DFT results

Within r²SCAN molecular dynamics, the recoil ejection of SiBr from the surface of initially bare Si(100), with buckled dimers (p(2×2)), then modified (added Br: 6.8 per nm²) (kick along the outward normal to the group SiBr as a whole, which has 3 Si-Si bonds to the surface and whose Si lies 2.10 Å below the highest atom, 1.18 nm² cell at 0 K, one trajectory after a recoil of 16.57 eV) is found to have a force pulling the SiBr back (at 9.59 fs) of 3.36 eV/Å, a force pulling the SiBr back (at 19.66 fs) of 4.61 eV/Å, a force pulling the SiBr back (at 30.09 fs) of 4.16 eV/Å, a force pulling the SiBr back (at 42.84 fs) of 2.00 eV/Å, a force pulling the SiBr back (at 54.34 fs) of 1.71 eV/Å and a force pulling the SiBr back (at 66.46 fs) of 1.70 eV/Å.